Calculated properties

We ran PBEsol ΔSCF on r²SCAN geometries on the Ni interstitial (Ni_i) in diamond-cubic Ge (at the measured lattice, charge 0, atom: Ge with 1 Ni at 2.40 Å and 4 Ge at 2.44 to 2.51 Å, 2.4 Å from the defect) (remark: such values missed their lab check; one k-point can split like atoms by about 0.3 eV) and found that its core-level Ge 2p binding-energy shift (relative to the perfect crystal) is -0.07 eV.
We ran ωB97M-V//ωB97X-D3(BJ) on the gas-phase dissociative ionization e⁻ + Ir(NMe2)2 → Ir(NMe2) + NMe2⁺ (rearranged) + 2 e⁻ (remark: not checked against measurements) and found that its thermochemical threshold energy at 0 K is 9.05 eV.
When cleavage along the (10-10) plane of Mg (space group P6_3/mmc, hexagonal) (cut between atomic planes 1.83 Å apart) is calculated with DFT (r2SCAN), the traction (at a rigid opening of 1.05 Å) is 7.24 GPa, the traction (at a rigid opening of 1.4 Å) is 5.46 GPa, the traction (at a rigid opening of 1.9 Å) is 3.33 GPa, the traction (at a rigid opening of 2.6 Å) is 1.64 GPa and the traction (at a rigid opening of 3.6 Å) is 0.57 GPa.
When a C atom (bonded to O and 2 C) of intact adsorbed hexafluoroacetylacetone (enol) on clean GaAs(110) slab (coverage 0.74 per nm²) is calculated with HSE06 ΔSCF on r²SCAN+rVV10 geometries (remark: its lab check passed, but had no case like this; less sure, as electrons probably drifted into a level that the hole pulls down), the core-level C 1s binding energy (from the vacuum level of the adsorbate-free surface, calibrated to one measured line) is 291.38 eV.
We ran DD-PBE0 on HSE06 geometries on the S-vacancy pair (S_N–v_Ga) in wurtzite GaN (charge +1, spin 3/2, about C3v symmetry, nucleus: Ga with 4 N at 1.93 to 1.94 Å, 1.94 Å from the atom with the most spin, mean of 3 alike) (remark: the ground state is unsure; the isotropic part lacks core polarization) and found that its isotropic ⁶⁹Ga hyperfine coupling a is -31.6 MHz and its axial ⁶⁹Ga hyperfine coupling b (A∥ = a + 2b) is 1.31 MHz.
We ran harmonic transition-state theory on optB88-vdW//rev-vdW-DF2 on the reaction Ni(tmeda)(C2H4)Cl* → Ni(tmeda)Cl* + C2H4* on Al-terminated Ni2Al3(10-11) (tmeda: tetramethylethylenediamine) (remark: the same calculation in rev-vdW-DF2 missed its lab check on barriers; the saddle has no imaginary mode on a rigid slab) and found that its log10 of the forward rate constant in s⁻¹ (200 °C) is 12.8, its log10 of the forward rate constant in s⁻¹ (300 °C) is 12.8, its log10 of the forward rate constant in s⁻¹ (400 °C) is 12.7 and its log10 of the backward rate constant in s⁻¹ (300 °C, per site at unit coverages) is -4.2.
We ran HSE06 on r²SCAN geometries on a Ga atom (bonded to 4 O; 3.10 Å from the defect) at an O vacancy with one H 2.5 Å away (charge -1; as H on metal; the missing O was bonded to 1 In and 2 Zn; the metals nearest to the vacant site are Zn at 1.2 Å, In at 1.9 Å, Zn at 2.8 Å, Ga at 3.1 Å and Ga at 3.4 Å) in InGaZnO4 (amorphous, low density, 5.24 g/cm³) (remark: such values missed their lab check; a learned potential made the glass; metals trap two of the electrons, and in HSE06 such forms are almost never as stable as charge +1; the sign means little, as η is near 1) and found that its quadrupole coupling C_Q of ⁷¹Ga is 14.6 MHz.
We ran hybrid DFT (HSE06) on Mg on Sb's site in stibnite Sb2S3 (space group Pnma) (on the 4c site with 6 S neighbours at a mean 2.84 Å) (remark: not checked against measurements) and found that its transition level above valence band (+1/-1) is 0.54 eV and its transition level below conduction band (+1/-1) is 1.30 eV.
We ran G0W0@ωB97X-D3(BJ)//ωB97X-D3(BJ) on gaseous Ni(CO)(PF3) (name: carbonyl(trifluorophosphine)nickel) (remark: not checked against measurements) and found that its binding energy of occupied level 7 (counted from the highest, with levels of like energy grouped) is 15.6 eV, its binding energy of occupied level 8 (counted from the highest, with levels of like energy grouped) is 15.8 eV, its binding energy of occupied level 9 (counted from the highest, with levels of like energy grouped) is 16.1 eV, its binding energy of occupied level 10 (counted from the highest, with levels of like energy grouped) is 16.2 eV, its binding energy of occupied level 11 (counted from the highest, with levels of like energy grouped) is 17.4 eV and its binding energy of occupied level 12 (counted from the highest, with levels of like energy grouped) is 18.6 eV.
When the Rh interstitial (Rh_i) in TiTaN2 (space group I4_1/amd, tetragonal) (an ordered alloy) is calculated with DFT (r2SCAN), the Bader charge of Rh is -0.18 e, the magnetic moment of Rh is 0 μB, the relaxation volume is 24.2 Å³, the shortest Rh-N distance is 1.98 Å and the shortest Rh-Ti distance is 2.19 Å.
We ran r²SCAN+rVV10 on the band of the symmetric Mo-Cl stretch of Cl bonded to Mo (one mode per cell) at the reacting site before the step O-MoCl4* + AlMe3 → O-MoMeCl3* + AlMe2Cl (earlier: MoCl5 binds at O-H and loses Cl as HCl) on α-cristobalite SiO2(101) with 4.9 single silanols per nm² (1.6 nm² cell) (remark: not checked against measurements) and found that its infrared intensity (per cell, field normal to the surface) is 20 km/mol.
When the band of the O-H stretch of hydrogen-bonded OH bonded to two Hf (one mode per cell) at the reacting site before the step N-H* + SiMe3(NMe2) → N-SiMe3* + HNMe2 on aminated monoclinic-phase HfO2(001) surface with 3.8 nm⁻² bridging NH2 plus 3.8 nm⁻² bridging OH (1.1 nm² cell) is calculated with r²SCAN+rVV10 (remark: such values missed their lab check in r2SCAN+rVV10), the harmonic wavenumber is 3078 cm-1 and the harmonic wavenumber with D in place of H is 2246 cm-1.
When an O atom (bonded to 2 In and 2 Zn; 3.12 Å from the defect) at an O vacancy holding one H (charge -1; as H on metal; the missing O was bonded to 4 Zn; nearest metals Zn at 1.8 Å, Zn at 1.9 Å, Zn at 2.1 Å, Zn at 2.1 Å and Ga at 3.5 Å) in amorphous 5:1:6 indium-gallium-zinc oxide is calculated with DFT (r2SCAN) (remark: not checked against measurements; a learned potential made the glass; it may ionize in a larger cell; metals trap two of the electrons, and in HSE06 such forms are almost never as stable as charge +1; without the cell's charged background, about 0.2 eV higher per unit of positive charge; with the core hole its sign may differ), the initial-state O 1s binding-energy shift (relative to its element's mean in the defect-free film) is -0.06 eV and the initial-state O 1s binding-energy shift (relative to the same atom without the defect) is -0.20 eV.
We ran HSE06//r²SCAN+rVV10 on 4H-SiC(0001) with each top Si singly capped by H, 6.1 H per nm² of which are replaced by Br (0.98 nm² cell) (remark: on the hexagonally stacked one of this polytype's two terraces; r2SCAN+rVV10 missed its lab check on level shifts) and found that its highest occupied level of the slab's upper half (relative to vacuum) is -7.14 eV and its lowest unoccupied level of the slab's upper half (relative to vacuum) is -3.65 eV.
When the gas-phase abstraction Sc(Me-amd)3 + OH → Sc(CH3NC(CH3)NCH2)(Me-amd)2 + H2O (Me-amd: N,N'-dimethylacetamidinate) is calculated with ωB97X-D3(BJ), the reaction entropy at 298 K and 1 bar is 10.1 J/(mol K) and the zero-point contribution to the reaction enthalpy is -1.9 kJ/mol.
We ran r²SCAN ΔSCF on r²SCAN+rVV10 geometries on an N atom (in C6H16NSi; bonded to 2 C and Si, and to Ga of the surface) of reacted SiH3(NiPr2) (split into C6H16NSi (on Ga and O) and H (on Ga)) on pristine β-Ga2O3(010) (coverage 0.73 per nm²) (remark: not checked against measurements; the surface is metastable, as it has a lower form; other products may be lower) and found that its core-level N 1s binding-energy shift (relative to N bonded to 2 C and Si in gaseous SiH3(NiPr2)) is 0.83 eV, its initial-state part of the N 1s shift (relative to N bonded to 2 C and Si in gaseous SiH3(NiPr2)) is 2.50 eV and its final-state (screening) part of the N 1s shift (relative to N bonded to 2 C and Si in gaseous SiH3(NiPr2)) is -1.67 eV.
We ran LAK on r²SCAN geometries on a Zn atom (bonded to 4 O; to 3 O without the defect; 2.91 Å from the defect) at an O vacancy holding two H (charge 0; as two H on metals; the missing O was bonded to 2 Ga and 1 Zn; nearest metals Ga at 2.0 Å, Zn at 2.0 Å, Ga at 2.3 Å, Ga at 3.2 Å and Ga at 3.2 Å) in amorphous ternary oxide containing gallium and zinc in a mole ratio of 2 to 1 (remark: such values missed their lab check; a learned potential made the glass) and found that its quadrupole coupling C_Q of ⁶⁷Zn is -9.1 MHz.
We ran hybrid DFT (HSE06) on a V_O + NH complex near the a-HfO2/a-In2O3 interface (0.0 Å into the amorphous HfO2 from interface 1) (remark: one site in one model; the glass itself may hold the carrier; the passivant doesn't stay bonded at the defect; the defect moves or rebonds away from this site; its depth differs with its charge; this method missed its lab check) and found that its transition level above valence band of amorphous In2O3 (+5/0) is 1.70 eV.
When the aqueous cleavage of the Si-O bond of Si(CH3)(OH)2-OSi(OH)3 (a cluster model of a low-k organosilicate) by HF with H3PO4 (3 further explicit waters, etchant at 1 mol/L, its parts already together, associative path) is calculated with r²SCAN-D4/SMD//B3LYP-D4 (remark: this method missed its lab check), the Gibbs energy of the reactant complex relative to the separated reactants (25 °C) is 1.5 kJ/mol, the Gibbs energy of the first transition state relative to the separated reactants (Si-F forms and H transfer, 25 °C) is 53.0 kJ/mol, the Gibbs energy of the intermediate relative to the separated reactants (adduct, 25 °C) is 41.8 kJ/mol and the Gibbs energy of the product complex relative to the separated reactants (25 °C) is 4.7 kJ/mol.
When NiCp(NO) adsorbed on Al/Ni-terminated NiAl(110) precovered with 22.4 Ni per nm² (0.94 nm² cell) is calculated with rev-vdW-DF2 (remark: the surface itself rearranges; the layer rearranges into a higher form than its reference, and a lower one may exist; an adsorbed state may be short-lived), the net Bader charge on the adsorbate is -0.45 e, the work function change on adsorption is -0.88 eV and the highest harmonic wavenumber of the adsorbate is 3103 cm-1.
When the reaction Zr(NEtMe)4 → Zr(NEtMe)3* + NEtMe* (dissociative adsorption) on uncovered TiN(100) surface (1.16 nm² cell) is calculated with RPBE//r²SCAN+rVV10 (remark: r2SCAN+rVV10 missed its lab check on barriers; a higher saddle may lie on the way; crowded by its periodic images; the saddle covers only a later part of the step; the saddle covers only part of the step), the reverse barrier is 0.70 eV.
We ran r²SCAN+rVV10//rev-vdW-DF2 on RhCl on O/Rh(211) at an O precoverage of 15.0 atoms/nm² (1.07 nm² cell) (remark: the same calculation in rev-vdW-DF2 missed its lab check on clean surfaces; the surface itself rearranges; the layer rearranges into a higher form than its reference, and a lower one may exist; the search may have missed a lower arrangement of the layer; the slab's lower magnetic state isn't used) and found that its formation energy (against Rh(s), HCl(g) and H2(g)) is -0.15 eV and its change in adsorption energy from the clean surface (positive if weaker) is 1.23 eV.
We ran DFT (r2SCAN) on Al3Sc (space group Pm-3m) (L12 structure, under a constant hydrostatic pressure of 8 GPa, in tension along [111], other stresses relaxed, stress and strain counted from the hydrostatic state) and found that its transverse strain (along [1-10], at 15% tensile strain) is -1.5 %, its transverse strain (along [1-10], at 17.5% tensile strain) is -1.7 %, its transverse strain (along [1-10], at 20% tensile strain) is -1.8 %, its transverse strain (along [1-10], at 22.5% tensile strain) is -2.0 %, its transverse strain (along [1-10], at 25% tensile strain) is -2.1 % and its transverse strain (along [1-10], at 27.5% tensile strain) is -2.1 %.
We ran RPBE on a regular Al-O bond near the interface of Al2SiO5 on GaN(0001) (1.4 Å into the amorphous Al2SiO5 from interface 1, the Ga face, (0001), of GaN against Al2SiO5, total charge 0, reaction: among the atoms of Al-O + HF, a step that breaks O-H, O-Al, O-Al, Al-F, Al-O and Al-F and forms O-H, Al-O, Al-F and Al-O) (remark: one path at one site in one model; an end point may not be fully relaxed; not checked against measurements) and found that its energy of the initial state relative to the neutral site alone and HF in the gas is 1.25 eV.